Compound & Space group & System & Method & Remark & Surface energy per unit area [J m⁻²] \\
\hline
Ag$_2$BaKPo$_4$(105) & I4mm & - & r²SCAN & - & 0.3 \\
BaZnBiAs & I4/mmm & (105) surface & r²SCAN & - & 0.5 \\
In$_2$SeTe$_2$(110) & Cc & - & r2SCAN+rVV10 & may be polar & 0.5 \\
O$_3$W(101) & P4/nmm & - & r²SCAN & - & 0.5 \\
Cu2AlBS4 & I-4 & (101) surface & r2SCAN+rVV10 & - & 0.7 \\
BCuNi$_2$(20-1) & C2/m & spin-restricted & RPBE & - & 1.6 \\
N$_3$Sc$_4$(0001) & R-3m & - & r²SCAN & - & 1.7 \\
Ba$_3$HfO$_{16}$Sn$_{12}$(10-1) & Pm & - & r²SCAN & - & 0.1 \\
SnGeTe2 & Pm & (001) surface & r²SCAN & - & 0.2 \\
CaF$_8$HfLi$_2$(100) & I-4 & - & r²SCAN & - & 0.6 \\
monoclinic Ge$_2$LaPt$_2$(10-2) & P2$_1$/c & - & r²SCAN & - & 1.2 \\
Zn16Si16CSb31 & C2 & (31-1) surface & r²SCAN & - & 0.7 \\
Mo6Fe3NiN2 & P21 & (012) surface & r²SCAN & - & 2.8 \\
K$_2$Se$_3$Sn(210) & P-1 & - & r²SCAN & - & 0.2 \\
low-pressure BMg$_3$N$_3$(10-10) & - & - & r²SCAN & - & 1.1 \\
HfPSi(001) & P4/nmm & - & r2SCAN+rVV10 & - & 1.2 \\
Se$_2$TeY$_2$(103) & Immm & - & r2SCAN+rVV10 & - & 0.6 \\
CSi$_3$Ti$_5$(0001) & P6$_3$/mcm & - & r²SCAN & - & 2.2 \\
Hf$_7$O$_{16}$Ta(10-1) & P1 & - & r²SCAN & - & 1.4 \\
Au$_4$La$_2$Pd$_3$(021) & Cmcm & - & r²SCAN & - & 1.1 \\
AlSc$_2$Si(111) & Amm2 & - & r²SCAN & - & 1.3 \\
L10 MnIr & P4/mmm & (100) surface & r²SCAN & - & 2.7 \\
MgAg7Zn4 & Cmmm & (100) surface & r²SCAN & - & 0.9 \\
AlCu$_2$InS$_2$Se$_2$(010) & P1 & - & r²SCAN & - & 0.5 \\